C15 CaIr2 by vdW-DF2 => formation energy -0.69 eV per atom
LuTaO4 [Cmmm] by SevenNet-0 (machine-learned potential) => formation energy -3.26 eV per atom
ordered In0.25Ga0.75S [No. 156] by PBE+D3 => formation energy -0.67 eV per atom
CdZnV2O7 [No. 5] by LDA => formation energy -2.25 eV per atom
ordered SnS0.125Te0.875 [No. 47] by PBEsol => formation energy -0.29 eV per atom
MoMn6Co [No. 187] by MACE-MPA-0 (machine-learned potential) => formation energy 0.05 eV per atom
ThCr2Si2-type BaPd2As2 [I4/mmm] by r2SCAN => formation energy -0.84 eV per atom
BaAl2PbO6 [No. 155] by PBE => formation energy -2.14 eV per atom